First-principles data

(101)-oriented LuGaZrSn$_{4}$O$_{13}$ surface (C2/m) by r2SCAN meta-GGA => surface energy 1.19 J m-2
Pd$_{8}$InB (palladium indium boride) (R$\bar{3}$), (2$\bar{1}$$\bar{1}$3) surface by r2SCAN meta-GGA => surface energy 1.51 J m-2